* ordered Ga0.75Al0.25P (P-43m), substitutional Ag on the Ga site (AgGa), ordered phase of the alloy: r2SCAN (remark: the spin is unsure) N_unpaired (q = +1) 3, N_unpaired (q = -1) 1, N_unpaired (q = -2) 0.0, local magnetic moment on the Ag atom in charge state +1, within its PAW sphere 0.33 Bohr magnetons
* diamond(111) with each outermost C atom bearing one H, ordered monolayer of the alkyne C10H18 (C-H* + R-C≡CH → C-CH=CHR*, R = octyl), 1-molecule cell, 4.56 molecules/nm²: rev-vdW-DF2 (remark: this kind of calculation missed its lab check; such tilts were far too large) θ_tilt of the chains (vs surface normal) 38 deg
* Co(CO)4* on Co/Si-terminated CoSi(100) precovered with 3.4 CO/nm², cell cross-section 1.17 nm^2: rev-vdW-DF2 (remark: it may split as it lands) minimum adsorbate–surface Co–Si distance 2.26 Å, shortest adsorbate-surface Co-Co bond length 2.66 Å, minimum adsorbate–surface C–Co distance 1.82 Å, minimum adsorbate–surface C–Si distance 2.29 Å, minimum adsorbate–surface O–Si distance 1.84 Å, largest Co-C bond length inside the adsorbate 2.16 Å
* a-InGaZnO4 (6.9 OH/nm²), band of the O-H stretch of hydrogen-bonded OH bonded to Ga and In (one mode per cell) at the reacting site before the step O-MoO2Cl* + H2O → O-MoO2(OH)* + HCl (earlier: MoO2Cl2 binds at O-H and loses Cl as HCl), supercell cross-section 1.2 nm²: rev-vdW-DF2 (remark: one small patch, and a learned potential made the glass) average bond length for the stretching mode 0.995 Å
* Nb (Im-3m), interstitial-interstitial H–O complex, separated by 3.41 Å, 1 host atom adjacent to both, 4 Nb around H, 6 Nb around O, 108-site supercell: PBEsol on rescaled r2SCAN geometries (remark: not checked against measurements) binding energy (positive for attraction) -0.008 eV
* hydroxylated (0001) surface of α-Al2O3 with a bridging OH density of 15.3 nm⁻², C atom (in a molecule with no bond to the surface; bonded to H, 2 C and Hf; one of 8 alike) of intact adsorbed Hf(MeCp)2Me(OMe), surface coverage 0.73 nm⁻²: r2SCAN ΔSCF on r2SCAN+rVV10 geometries (remark: not checked against measurements) core-level C 1s binding-energy shift (relative to C bonded to H, 2 C and Hf in gaseous Hf(MeCp)2Me(OMe), a mean over 8 such atoms) -0.78 eV, initial-state part of the C 1s shift (relative to C bonded to H, 2 C and Hf in gaseous Hf(MeCp)2Me(OMe), a mean over 8 such atoms) -0.12 eV, final-state (screening) part of the C 1s shift (relative to C bonded to H, 2 C and Hf in gaseous Hf(MeCp)2Me(OMe), a mean over 8 such atoms) -0.66 eV
* reaction Ti(CH3)2Cp2* → Ti(CH3)Cp2* + CH3* on Si-terminated C54-TiSi2(111) precovered with 17.6 Ti per nm², cell cross-section 1.82 nm^2: harmonic transition-state theory on r2SCAN+rVV10//rev-vdW-DF2 (remark: the same calculation in rev-vdW-DF2 missed its lab check on clean surfaces' barriers; the program warned about an electronic state; it may split as it lands; a lower path, on which other bonds change too, may exist; only an estimate, as no saddle converged; may be too fast, as any rise to the separated fragments isn't counted) log10 of the forward rate constant in s⁻¹ at 200 °C 9.8, log10 of the forward rate constant in s⁻¹ at 300 °C 10.6, log10 of the forward rate constant in s⁻¹ at 400 °C 11.2
* the reaction Ru(C2H5)Cp(CO)2* → Ru(C2H4)Cp(CO)2* + H* on Ru(0001) precovered with 10.1 O per nm², 1.59 nm² cell: harmonic transition-state theory on r2SCAN+rVV10//rev-vdW-DF2 (remark: the same calculation in rev-vdW-DF2 missed its lab check on clean surfaces' barriers; may be too fast, as any rise to the separated fragments isn't counted) log10 of the forward rate constant in s⁻¹ at 200 °C 2.9, log10 of the forward rate constant in s⁻¹ at 300 °C 5.0, log10 of the forward rate constant in s⁻¹ at 400 °C 6.5
* 2×1-reconstructed Ge(001), otherwise H-terminated, reaction Cl* + H* → HCl(g) (recombinative desorption) at neighbouring atoms of two dimers in one row (Ge-Cl and Si-H), periodic surface cell, 2.56 nm²: r2SCAN+rVV10 (remark: this method missed its lab check on barriers; no saddle was found) activation energy 2.70 eV
* amorphous In-Ga-Zn-O (In:Ga:Zn = 1:2:1), O atom (bonded to 1 In, 1 Ga and 1 Zn; 4.00 Å from the defect) at interstitial H (charge -1; as H on metal; nearest metals Ga at 1.6 Å, Ga at 1.8 Å, Ga at 2.8 Å, In at 3.0 Å and Ga at 3.2 Å): r2SCAN (remark: such values missed their lab check; a learned potential made the glass; usually not the lowest form at this charge) ¹⁷O quadrupolar coupling constant C_Q 5.37 MHz, asymmetry η_Q of the quadrupole coupling tensor 0.41
* (101) surface of α-cristobalite SiO2 with 4.9 Q³ silanols/nm², band of the O-H stretch of weakly hydrogen-bonded OH bonded to Si (the higher in wavenumber of 2 such; 2 modes per cell) at the reacting site before the step O-H* + SiMe2(NMe2)2 → O-SiMe2(NMe2)* + HNMe2, supercell cross-section 1.6 nm²: rev-vdW-DF2 (remark: not checked against measurements) integrated IR absorption intensity per cell, polarised along the surface normal 5.5 km/mol
* an α-In2Se3-type monolayer of In2S2Se (S-In-Se-In-S from the bottom), in a form that is polar, but stacked as AbBaC, on the polar form's lattice: PBEsol (remark: not checked against measurements) energy relative to the polar form 4.61 meV per 5-atom cell
* (100)-oriented Si slab with a 2×1 reconstruction and every dimer atom singly terminated by Br, one impact of a neutral 25 eV Xe atom, normal incidence, aimed 0.1 Å from the highest Si atom, on a line passing 0.77 Å from an Br 2.1 Å above the top and 0.10 Å from an Si at the top, slab at 0 K, at the moment of greatest force on the projectile: r2SCAN (remark: not checked against measurements; one trajectory, not a mean) potential energy change ΔE_pot from the resting slab and far-off projectile 9.86 eV
* reaction vtms* → Si(CH3)3* + CH2CH* on Al/Cu-terminated η2-CuAl(001) (axes b < c < a), vtms: vinyltrimethylsilane, SiC5H12: harmonic transition-state theory on optB88-vdW//rev-vdW-DF2 (remark: the same calculation in rev-vdW-DF2 missed its lab check on barriers) log10 of the forward rate constant in s⁻¹ at 200 °C -5.1, log10 of the forward rate constant in s⁻¹ at 300 °C -2.0, log10 of the forward rate constant in s⁻¹ at 400 °C 0.3, log10 of the reverse rate constant in s⁻¹ at 300 °C, per site at unit coverages 2.9, log10 of the reaction probability per gas-surface collision at 300 °C -4.3
* baddeleyite (ZrO2), substitutional N on the O site neighboring substitutional Cl on the O site (NO–ClO), charge +3, spin 1/2, on the O site with 3 Zr at a mean 2.09 Å and the O site with 3 Zr at a mean 2.09 Å, about C1 symmetry, nucleus: Cl with 4 Zr at 2.45 to 2.97 Å and 3 O at 2.62 to 2.80 Å, part of the defect, 2.99 Å from the atom with the most spin: r2SCAN on HSE06 geometries ³⁵Cl nuclear quadrupole coupling constant e²qQ/h 14.1 MHz, spin-up minus spin-down electron count in the atom's Voronoi cell 0.006 electrons
* [Ru(NO3)(H2O)5]⁺(aq) + NO3⁻(aq) ⇌ [Ru(NO3)2(H2O)4](aq) + H2O, ligand, in any protonation state: nitrate: ωB97M-V/SMD//B3LYP-D4 with no outer waters (remark: this method missed its lab check; the method's mean absolute error on like measurements is 9.3 log units) base-10 logarithm of the binding constant K at 25 °C 1.2, standard molar Gibbs energy of reaction at 25 °C -6.8 kJ mol⁻¹
* Sn substituting for Ni in amorphous Ni60Nb40, averaged over sites: r2SCAN (remark: a learned potential made the glass) q_Bader(Sn) -0.29 e, volume enclosed by the zero-flux surfaces around Sn 18.8 Å^3, magnetic moment of Sn 0 Bohr magnetons, nearest-neighbor distance of Sn 2.50 Å
* polar orthorhombic (Pca21) HfO2 with uncompensated vacancies on 3.12% of the O sites, (111) film at 0% biaxial strain, Hf32O62 cell, uniform polarization reversal with oxygen crossing the cation planes, through Pbcm: r2SCAN+rVV10 (remark: not checked against measurements) activation barrier for ferroelectric switching 153.4 meV per formula unit, relative energy of the reversed state (initial state = 0, dopants not redistributed) 0.0 meV per formula unit, spontaneous polarisation along c, taken as half the switched charge 66.9 μC/cm², out-of-plane component of the spontaneous polarization (P_s) 39.1 μC/cm²
* Ga in place of one Ti atom 5.1 Å below the Si/Ti-terminated TiSi(210) surface, axes b < c < a: RPBE on rescaled rev-vdW-DF2 geometries (remark: the same calculation in rev-vdW-DF2 missed its lab check on pure metals) substitutional incorporation energy (Ga source: gaseous GaH3 minus 3/2 H2, Ti sink: crystalline Ti) 2.29 eV
* gaseous VO(OMe), name: methoxooxovanadium: binary-encounter-Bethe (BEB) theory on G0W0 levels//ωB97X-D3(BJ) (remark: not checked against measurements) electron-impact TICS at 10 eV 0.113 Å², electron-impact TICS at 12 eV 0.588 Å², electron-impact TICS at 15 eV 1.81 Å², electron-impact TICS at 20 eV 4.04 Å², electron-impact TICS at 30 eV 7.14 Å², electron-impact TICS at 50 eV 9.89 Å²
* orthorhombic Pca2_1 Hf0.5Zr0.5O2 with La and Gd on 3.12% and 3.12% of the cation sites and compensating V_O on 1.56% of the O sites, fully relaxed, one Hf15Zr15LaGdO63 SQS, lowest unconstrained polarization switching pathway found for 32 f.u.: HSE06 on r2SCAN+rVV10 geometries (remark: not checked against measurements) activation barrier for ferroelectric switching 35.5 meV per formula unit
* SiCl adsorbed on Si-terminated Mo3Si(110) precovered with 14.8 Si per nm², 1.35 nm² cell: optB88-vdW//rev-vdW-DF2 (remark: the same calculation in rev-vdW-DF2 missed its lab check on clean surfaces; the layer has a lower arrangement that the search missed; the clean surface was searched harder than the layer) E_ads − E_ads(clean surface), positive if weaker 0.61 eV
* MgO (Fm-3m), Pt on Mg's site, net spin 2 μB at charge 0 and 1 μB at charge -1: r2SCAN (remark: this method missed its lab check) acceptor ionization energy (0/−) 4.14 eV, (0/−) acceptor level below the conduction band 1.55 eV
* initially unpassivated rhodium (111) surface with fluorine adsorbed to an areal density of 24.1 atoms/nm², reaction HF(g) → F(surface) + 1/2 H2(g), 0.75 nm^2 surface supercell: r2SCAN+rVV10 (remark: this method missed its lab check; a rebuilt layer, which a real surface needn't reach; r2SCAN+rVV10's magnetism here may be an artefact) mean differential reaction energy over the range from zero to this coverage 0.44 eV